Compound  System  Theory  Remark  Result
wurtzite GaN with Be on 8.33% of the cation sites and Hf on 8.33% of the cation sites  stress-free, one quasi-random Ga40Be4Hf4N48 cell, uniform polarization reversal through the layered hexagonal structure  LDA  not checked against measurements  switching barrier 362.3 meV per formula unit; energy of the reversed state relative to the start, with the dopants left in place -5.9 meV per formula unit; spontaneous polarization (half the charge switched along c) 132.5 μC/cm²
magnesium- and titanium-codoped wurtzite GaN, with 8.33% and 8.33% of cation sites occupied, respectively  (0001) film at -2% biaxial strain, one quasi-random Ga40Mg4Ti4N48 cell, uniform polarization reversal through the layered hexagonal structure  HSE06 on r²SCAN+rVV10 geometries  not checked against measurements  switching barrier 571.7 meV per formula unit
lanthanum-doped wurtzite ZnO (8.33% of the cation sites) with 4.17% compensating cation vacancies  stress-free, one quasi-random Zn42La4O48 cell, uniform polarization reversal through the layered hexagonal structure  r²SCAN+rVV10  not checked against measurements  switching barrier 120.7 meV per formula unit; energy of the reversed state relative to the start, with the dopants left in place 17.0 meV per formula unit; spontaneous polarization (half the charge switched along c) 87.5 μC/cm²
lanthanum-doped HfO2 in the polar Pca2_1 phase, La on 6.25% of cation sites with compensating V_O on 1.56% of O sites  (001) film at -3% biaxial strain, one quasi-random Hf30La2O63 cell, uniform polarization reversal with oxygen crossing the cation planes, through Pbcm  HSE06 on r²SCAN+rVV10 geometries  not checked against measurements  switching barrier 130.9 meV per formula unit
wurtzite Al0.67Sc0.33N with 8.33% of the anions replaced by As  stress-free, one quasi-random Al32Sc16N44As4 cell, uniform polarization reversal through the layered hexagonal structure  r2SCAN  not checked against measurements  switching barrier 217.9 meV per formula unit; energy of the reversed state relative to the start, with the dopants left in place 9.5 meV per formula unit; spontaneous polarization (half the charge switched along c) 105.7 μC/cm²
Lu-doped wurtzite GaN with Lu on 33.3% of cation sites  (0001) film at -3% biaxial strain, one quasi-random Ga32Lu16N48 cell, lowest unconstrained path found for polarization reversal in 48 formula units  r2SCAN  not checked against measurements  switching barrier 71.0 meV per formula unit
polar orthorhombic (Pca21) Hf0.5Zr0.5O2 with Mg on 6.25% of the cation sites and Ta on 12.5% of the cation sites  stress-free, one quasi-random Hf13Zr13Ta4Mg2O64 cell, uniform polarization reversal with oxygen crossing the cation planes, through Pbcm  PBEsol  not checked against measurements  switching barrier 155.2 meV per formula unit; energy of the reversed state relative to the start, with the dopants left in place 3.7 meV per formula unit; spontaneous polarization (half the charge switched along c) 69.2 μC/cm²
yttrium-doped HfO2 in the polar Pca2_1 phase, Y on 6.25% of cation sites with compensating V_O on 1.56% of O sites  (111) film at -2% biaxial strain, one quasi-random Hf30Y2O63 cell, uniform polarization reversal through the tetragonal structure  HSE06 on r²SCAN+rVV10 geometries  not checked against measurements  switching barrier 45.5 meV per formula unit
Cd-doped wurtzite ZnS with Cd on 4.17% of cation sites  stress-free, one quasi-random Zn46Cd2S48 cell, uniform polarization reversal through the layered hexagonal structure  LDA  not checked against measurements  switching barrier 354.7 meV per formula unit; energy of the reversed state relative to the start, with the dopants left in place 0.0 meV per formula unit; spontaneous polarization (half the charge switched along c) 65.6 μC/cm²
polar orthorhombic (space group No. 29) ZrO2 with Sr on 3.12% of cation sites, compensating V_O on 1.56% and uncompensated V_O on 3.12% of O sites  stress-free, one quasi-random Zr31SrO61 cell, uniform polarization reversal through the tetragonal structure  r²SCAN+rVV10  not checked against measurements  switching barrier 39.9 meV per formula unit; energy of the reversed state relative to the start, with the dopants left in place 33.5 meV per formula unit; spontaneous polarization (half the charge switched along c) 45.6 μC/cm²
Pca2₁ ZrO2 with Al on 6.25% and Ta on 6.25% of the cation sites  (001) film at -2% biaxial strain, one quasi-random Zr28Al2Ta2O64 cell, uniform polarization reversal through the tetragonal structure  LDA  not checked against measurements  switching barrier 35.2 meV per formula unit; energy of the reversed state relative to the start, with the dopants left in place 2.3 meV per formula unit; spontaneous polarization (half the charge switched along c) 58.2 μC/cm²
wurtzite ZnO with Be on 25% of the cation sites  (0001) film at +3% biaxial strain, one quasi-random Zn36Be12O48 cell, uniform polarization reversal through the layered hexagonal structure  r2SCAN  not checked against measurements  switching barrier 152.0 meV per formula unit; energy of the reversed state relative to the start, with the dopants left in place -3.5 meV per formula unit; spontaneous polarization (half the charge switched along c) 80.5 μC/cm²
HfO2:S in the polar Pca21 orthorhombic phase, 3.12% anion-site substitution  stress-free, Hf32O62S2 cell, uniform polarization reversal with oxygen crossing the cation planes, through Pbcm  LDA  not checked against measurements  switching barrier 119.7 meV per formula unit; energy of the reversed state relative to the start, with the dopants left in place 0.1 meV per formula unit; spontaneous polarization (half the charge switched along c) 60.6 μC/cm²
lutetium-doped ZrO2 in the polar Pca2_1 phase, Lu on 6.25% of cation sites with compensating V_O on 1.56% of O sites  (001) film at +2% biaxial strain, one quasi-random Zr30Lu2O63 cell, uniform polarization reversal with oxygen crossing the cation planes, through Pbcm  LDA  not checked against measurements  switching barrier 132.7 meV per formula unit; energy of the reversed state relative to the start, with the dopants left in place 2.2 meV per formula unit; spontaneous polarization (half the charge switched along c) 66.9 μC/cm²
polar orthorhombic (Pca21) Hf0.75Zr0.25O2 with uncompensated vacancies on 6.25% of the O sites  stress-free, one quasi-random Hf24Zr8O60 cell, uniform polarization reversal through the tetragonal structure  r2SCAN  not checked against measurements  switching barrier 83.0 meV per formula unit; energy of the reversed state relative to the start, with the dopants left in place 11.6 meV per formula unit
strontium-doped Hf0.25Zr0.75O2 in the polar Pca2_1 phase, Sr on 6.25% of cation sites with compensating V_O on 3.12% of O sites  stress-free, one quasi-random Zr23Hf7Sr2O62 cell, lowest unconstrained path found for polarization reversal in 32 formula units  LDA  not checked against measurements  switching barrier 23.5 meV per formula unit
wurtzite ZnO with Na on 8.33% of the cation sites and Ga on 8.33% of the cation sites  stress-free, one quasi-random Zn40Na4Ga4O48 cell, lowest unconstrained path found for polarization reversal in 48 formula units  r²SCAN+rVV10  not checked against measurements  switching barrier 53.0 meV per formula unit
Pca2₁ ZrO2  (101) film at +2% biaxial strain, uniform polarization reversal with oxygen crossing the cation planes, through Pbcm  PBEsol  not checked against measurements  switching barrier 165.7 meV per formula unit; spontaneous polarization (half the charge switched along c) 69.9 μC/cm²
polar orthorhombic (Pca21) HfO2 with Nd on 6.25% of the cation sites and compensating vacancies on 1.56% of the O sites  (111) film at -2% biaxial strain, one quasi-random Hf30Nd2O63 cell, lowest unconstrained path found for polarization reversal in 32 formula units  r²SCAN+rVV10  not checked against measurements  switching barrier 32.8 meV per formula unit
zinc- and titanium-codoped wurtzite AlN, with 8.33% and 8.33% of cation sites occupied, respectively  (0001) film at -3% biaxial strain, one quasi-random Al40Zn4Ti4N48 cell, uniform polarization reversal through the layered hexagonal structure  HSE06 on r²SCAN+rVV10 geometries  not checked against measurements  switching barrier 592.9 meV per formula unit
lutetium-doped HfO2 in the polar Pca2_1 phase, Lu on 6.25% of cation sites with compensating V_O on 1.56% of O sites  (111) film at -2% biaxial strain, one quasi-random Hf30Lu2O63 cell, uniform polarization reversal with oxygen crossing the cation planes, through Pbcm  HSE06 on r²SCAN+rVV10 geometries  not checked against measurements  switching barrier 176.3 meV per formula unit
polar orthorhombic (Pca21) Hf0.75Zr0.25O2 with La on 6.25% of the cation sites and compensating vacancies on 1.56% of the O sites  stress-free, one quasi-random Hf23Zr7La2O63 cell, uniform polarization reversal with oxygen crossing the cation planes, through Pbcm  LDA  not checked against measurements  switching barrier 143.1 meV per formula unit; energy of the reversed state relative to the start, with the dopants left in place 4.0 meV per formula unit; spontaneous polarization (half the charge switched along c) 65.7 μC/cm²
beryllium- and silicon-codoped wurtzite AlN, with 25% and 25% of cation sites occupied, respectively  stress-free, one quasi-random Al24Be12Si12N48 cell, lowest unconstrained path found for polarization reversal in 48 formula units  LDA  not checked against measurements  switching barrier 90.4 meV per formula unit
Hf0.5Zr0.5O2 (Pca2₁) doped with Ti at 12.5% of the cation sublattice  (111) film at 0% biaxial strain, one quasi-random Hf14Zr14Ti4O64 cell, lowest unconstrained path found for polarization reversal in 32 formula units  LDA  not checked against measurements; may be too low  switching barrier 39.4 meV per formula unit